Calculated properties

With PBE, we obtain for substitutional B on the C site in trigonal TiMoC (space group No. 156) (1-in-9 replacement) a density of states within about 0.4 eV of the Fermi level of 0.656 states/eV per atom.
Calculations on trigonal NiCuAl3 (space group No. 156) with LDA yield a density of states within about 0.4 eV of the Fermi level of 0.198 states/eV per atom.
Calculations on the neutral Ni vacancy in rhombohedral Co3NiSi4 (space group No. 146) (32-atom host supercell) with PBEsol yield a density of states within about 0.4 eV of the Fermi level of 0.347 states/eV per atom.
With optB88-vdW, we obtain for tetragonal LaSbTe (space group No. 129) (remark: doubtful) a density of states within about 0.4 eV of the Fermi level of 0.226 states/eV per atom.
Calculations on a neutral Al vacancy (site 2 of 5) in WMoAl10 (space group P312) (36-atom cell) with LDA (remark: doubtful: the average over energy may be far from the value at the Fermi level itself, and can even change the other way) yield a density of states within about 0.4 eV of the Fermi level of 0.277 states/eV per atom.
Calculations on substitutional Sb on the S site (site 3 of 6) in trigonal TaWS3Se (space group No. 156) (doped with 16.7% antimony) with rev-vdW-DF2 yield a density of states within about 0.4 eV of the Fermi level of 0.305 states/eV per atom.
With LDA, we obtain for the neutral Ni vacancy in hexagonal Ni3N (24-atom host supercell) a density of states within about 0.4 eV of the Fermi level of 0.722 states/eV per atom.
Calculations on substitutional As on the Si site in cubic Co3NiSi8 (space group No. 221) (1-in-16 replacement) with WC yield a density of states within about 0.4 eV of the Fermi level of 0.254 states/eV per atom.
With rev-vdW-DF2, we obtain for the neutral Se vacancy (next to 3 Nb) in hexagonal NbWSe4 (space group No. 187) (24-atom host supercell) a density of states within about 0.4 eV of the Fermi level of 0.248 states/eV per atom.
With PBEsol, we obtain for a neutral Ga self-interstitial in monoclinic ordered In0.4Ga0.6Sb (space group No. 8) (30-atom host supercell) (remark: doubtful: it relaxed to a cell whose proportions differ from the given one's by over 8%) a density of states within about 0.4 eV of the Fermi level of 0.206 states/eV per atom.
With PBE, we obtain for the neutral Hf vacancy (site 2 of 3) in trigonal Hf5ZrN6 (space group No. 164) (36-atom host supercell) a density of states within about 0.4 eV of the Fermi level of 0.270 states/eV per atom.
With MS2, we obtain for substitutional Si on the P site in rhombohedral ordered InP0.5Sb0.5 (space group No. 160) (doped with 14.3% silicon) a density of states within about 0.4 eV of the Fermi level of 0.135 states/eV per atom.